* Gd-doped antipolar orthorhombic Pbca HfO2 with 12.5% Gd on the cation sites and 3.12% charge-compensating O vacancies on the O sites, in-plane lattice fixed to the polar phase's (111) plane at -2% biaxial strain, most stable orientation of this phase, one Hf28Gd4O62 special quasirandom structure: r²SCAN+rVV10 (remark: not checked against measurements) total energy difference with respect to the Pca2_1 ferroelectric film 2.6 meV per formula unit
* t-phase HfO2 (space group P42/nmc) with 6.25 cation% La and 6.25 cation% Nb, in-plane lattice fixed to the polar phase's (001) plane at -2% biaxial strain, most stable orientation of this phase, one Hf28La2Nb2O64 special quasirandom structure: HSE06 on r²SCAN+rVV10 geometries (remark: the same calculation in r2SCAN+rVV10 missed its lab check; the tetragonal cell is distorted, and is tetragonal only on average) total energy difference with respect to the Pca2_1 ferroelectric film 2.0 meV per formula unit
* Hf0.5Zr0.5O2:Ti (12.5 cat%) in the monoclinic P21/c phase, in-plane lattice fixed to the polar phase's (001) plane at 0% biaxial strain, most stable orientation of this phase, one Hf14Zr14Ti4O64 special quasirandom structure: r²SCAN+rVV10 (remark: not checked against measurements) total energy difference with respect to the Pca2_1 ferroelectric film -37.6 meV per formula unit
* HfO2:Al (Pca2₁, 12.5% cation-site substitution, 3.12% of O sites vacant for charge balance), in-plane lattice fixed to the polar phase's (001) plane at +2% biaxial strain, most stable orientation of this phase, one Hf28Al4O62 special quasirandom structure: LDA (remark: not checked against measurements; a more distorted form of the stress-free polar phase is lower; the best-oriented polar phase is strongly distorted) total energy difference with respect to the Pca2_1 ferroelectric film -15.1 meV per formula unit
* monoclinic (P21/c) Hf0.5Zr0.5O2 with Er on 6.25% of the cation sites and compensating vacancies on 1.56% of the O sites, clamped to the polar phase's (111) plane at +2% biaxial strain, in its own lowest orientation, one quasi-random Hf15Zr15Er2O63 cell: GGA-PBEsol (remark: not checked against measurements) total energy difference with respect to the Pca2_1 ferroelectric film -8.9 meV per formula unit
* Hf0.5Zr0.5O2 (Pca2₁), in-plane lattice fixed to the polar phase's (011) plane at -1% biaxial strain, most stable orientation of this phase, one Hf16Zr16O64 special quasirandom structure: r²SCAN+rVV10 (remark: not checked against measurements) total energy difference with respect to the Pca2_1 ferroelectric film 0.0 meV per formula unit
* Gd-doped monoclinic HfO2 (P21/c) with Gd on 6.25% of cation sites and charge-compensating vacancies on 1.56% of O sites, in-plane lattice fixed to the polar phase's (111) plane at +3% biaxial strain, most stable orientation of this phase, one Hf30Gd2O63 special quasirandom structure: GGA-PBEsol (remark: not checked against measurements) total energy difference with respect to the Pca2_1 ferroelectric film -44.4 meV per formula unit
* N:Hf0.5Zr0.5O2 (antipolar Pbca, N on 3.12% of anion sites, compensating V_O on 1.56% of O sites), in-plane lattice fixed to the polar phase's (001) plane at -2% biaxial strain, most stable orientation of this phase, one Hf16Zr16O61N2 special quasirandom structure: HSE06 on r²SCAN+rVV10 geometries (remark: not checked against measurements) total energy difference with respect to the Pca2_1 ferroelectric film -42.3 meV per formula unit